[hybrid DFT (HSE06)] PtNi₂Al (#119): magnetic moment = 0.4 Bohr magnetons per atom
[DFT (r2SCAN)] Zn₂SnTe₃Se (#8): mean Se–neighbor distance (3 nearest neighbors) = 2.526 Å, mean Te–neighbor distance (3 nearest neighbors) = 2.697 Å
[DFT (PBEsol)] hcp Rh (remark: without LO-TO splitting): maximum zone-center phonon frequency (no LO-TO splitting) = 255 cm-1
[DFT (PBEsol)] GaAl4N2P3 (I-4m2), +1.6% biaxial strain in the (001) plane (remark: without LO-TO splitting): maximum zone-center phonon frequency (no LO-TO splitting) = 563 cm-1
[r2SCAN+rVV10] In₂GaF₅ (#107), uniaxial strain ε = +2% along [110]: average volume per atom = 19 A^3/atom
[mBEEF] WC (#63): ΔHf = 0.5 eV atom⁻¹ [experiment: WC (α, P-6m2): formation enthalpy -9.67 kcal/mol (298.15 K)]
[r2SCAN+rVV10] ordered Zr₀.₅Ti₀.₅SSe (#156) (remark: without LO-TO splitting): maximum zone-center phonon frequency (no LO-TO splitting) = 348 cm-1
[DFT (r2SCAN)] fcc Pd, +1.6% (110) biaxial strain, out-of-plane dimension fixed: λep = 0.425, electronic mean free path ℓ at 300 K = 6.954 nm
[rVV10] HfSn₂Se₆ (#148): calculated Eg = 0.0 eV
[SevenNet-l3i5+D3(BJ) (machine-learned potential)] IrSF (#156): C44 = 7.42 GPa, ν (Hill average) = 0.378
[DFT (PBEsol)] Li2GaScO4 (P2/m): low-frequency dielectric constant = 21
[TASK] Sc₂O₃ (#148): calculated Eg = 5.4 eV [experiment: Sc2O3 (Ia-3): band gap 6.0 eV (approximate)]